Computed values

## TiZnIr2 in P4/mmm
PET-OMAD-S (machine-learned potential) results
shear modulus (Hill average): 71.27 GPa
Young's modulus (Hill average): 193.8 GPa
highest zone-centre vibration of the computed cell: 244.7 cm⁻¹
Poisson's ratio (Hill average): 0.359
longitudinal speed of sound in a polycrystal: 4.672 km/s
transverse speed of sound in a polycrystal: 2.189 km/s

## BaLa2YRu in P4/mmm
MACE-MPA-0 (machine-learned potential) results
shear modulus (Hill average): 17.36 GPa
Young's modulus (Hill average): 45.93 GPa
elastic constant C11: 70.59 GPa
elastic constant C12: 29.30 GPa
elastic constant C13: 27.78 GPa
elastic constant C33: 77.21 GPa

## Ga2SSe2 in Cm
PET-OMAD-S (machine-learned potential) results
shear modulus (Hill average): 17.95 GPa
Young's modulus (Hill average): 45.09 GPa
Poisson's ratio (Hill average): 0.256
longitudinal speed of sound in a polycrystal: 3.416 km/s
transverse speed of sound in a polycrystal: 1.957 km/s
elastic Debye temperature: 226.5 K

## WIr4Al5 in P4/mmm
MACE-MPA-0 (machine-learned potential) results
shear modulus (Hill average): 92.46 GPa
Young's modulus (Hill average): 246.8 GPa
elastic constant C11: 340.0 GPa
elastic constant C12: 207.4 GPa
elastic constant C13: 206.0 GPa
elastic constant C33: 317.9 GPa

## MoNi2 in C2/c
MACE-MPA-0 (machine-learned potential) results
shear modulus (Hill average): 83.99 GPa
Young's modulus (Hill average): 225.5 GPa
Poisson's ratio (Hill average): 0.342
longitudinal speed of sound in a polycrystal: 6.093 km/s
transverse speed of sound in a polycrystal: 2.983 km/s
elastic Debye temperature: 429.7 K

## Li4RaSb2 in R-3m
PET-MAD-S 1.6 (machine-learned potential) results
shear modulus (Hill average): 19.62 GPa
Young's modulus (Hill average): 47.61 GPa
elastic constant C11: 62.35 GPa
elastic constant C12: 10.32 GPa
elastic constant C13: 10.46 GPa
elastic constant C33: 61.69 GPa

## Pt2Al in Cmc21
MACE-MPA-0 (machine-learned potential) results
shear modulus (Hill average): 33.18 GPa
Young's modulus (Hill average): 93.73 GPa
Poisson's ratio (Hill average): 0.413
longitudinal speed of sound in a polycrystal: 3.861 km/s
transverse speed of sound in a polycrystal: 1.489 km/s
elastic Debye temperature: 201.9 K

## Ba2SnGe in Amm2
MACE-MPA-0 (machine-learned potential) results
shear modulus (Hill average): 15.81 GPa
Young's modulus (Hill average): 40.85 GPa
Poisson's ratio (Hill average): 0.292
longitudinal speed of sound in a polycrystal: 3.196 km/s
transverse speed of sound in a polycrystal: 1.732 km/s
elastic Debye temperature: 173.1 K

## Ca2AuN in R3m
PET-MAD-S 1.6 (machine-learned potential) results
shear modulus (Hill average): 31.64 GPa
Young's modulus (Hill average): 81.05 GPa
elastic constant C11: 102.8 GPa
elastic constant C12: 38.32 GPa
elastic constant C13: 40.33 GPa
elastic constant C33: 112.0 GPa

## B5N2P2As in I-4m2
MACE-MPA-0 (machine-learned potential) results
shear modulus (Hill average): 105.7 GPa
Young's modulus (Hill average): 267.4 GPa
elastic constant C11: 325.9 GPa
elastic constant C12: 80.85 GPa
elastic constant C13: 153.6 GPa
elastic constant C33: 285.6 GPa

## GeO2 in P1
DFT (PBEsol) results
shear modulus (Hill average): 8.70 GPa
Young's modulus (Hill average): 23.90 GPa
Poisson's ratio (Hill average): 0.373
longitudinal speed of sound in a polycrystal: 3.806 km/s
transverse speed of sound in a polycrystal: 1.714 km/s
lab value: GeO2 (amorphous): shear modulus 18 GPa, Poisson's ratio 0.214 (glass), longitudinal speed of sound 3.61 km/s (290 K); GeO2 (amorphous, vitreous): Young's modulus 45 GPa (77 K); GeO2 (rutile, P42/mnm): transverse speed of sound 4.9 km/s (298 K)

## Ba4SeS5 in Cm
DFT (PBEsol) results
shear modulus (Hill average): 16.62 GPa
Young's modulus (Hill average): 43.80 GPa
highest zone-centre vibration of the computed cell: 398.9 cm⁻¹
energy of mixing from Ba2Se3 and Ba2S3 in the Cmc21 structure: 0.625 meV/atom
Poisson's ratio (Hill average): 0.318
longitudinal speed of sound in a polycrystal: 3.686 km/s

## CuV2Te4 in C2/m
MACE-MPA-0 (machine-learned potential) results
shear modulus (Hill average): 19.23 GPa
Young's modulus (Hill average): 50.84 GPa
Poisson's ratio (Hill average): 0.322
longitudinal speed of sound in a polycrystal: 3.251 km/s
transverse speed of sound in a polycrystal: 1.667 km/s
elastic Debye temperature: 195.0 K

## Sn2GeSi9 in P3m1
GFN1-xTB (tight binding) results
shear modulus (Hill average): 32.90 GPa
Young's modulus (Hill average): 86.21 GPa
elastic constant C11: 122.7 GPa
elastic constant C12: 52.95 GPa
elastic constant C13: 44.29 GPa
elastic constant C33: 154.1 GPa

## HfAuAg in I4mm
PET-OMat-S (machine-learned potential) results
shear modulus (Hill average): 29.35 GPa
Young's modulus (Hill average): 82.13 GPa
elastic constant C11: 149.5 GPa
elastic constant C12: 146.4 GPa
elastic constant C13: 100.5 GPa
elastic constant C33: 228.8 GPa

## NaRhSe2 in P-3m1
PET-OMat-S (machine-learned potential) results
shear modulus (Hill average): 28.85 GPa
Young's modulus (Hill average): 73.80 GPa
elastic constant C11: 115.9 GPa
elastic constant C12: 34.31 GPa
elastic constant C13: 34.89 GPa
elastic constant C33: 72.65 GPa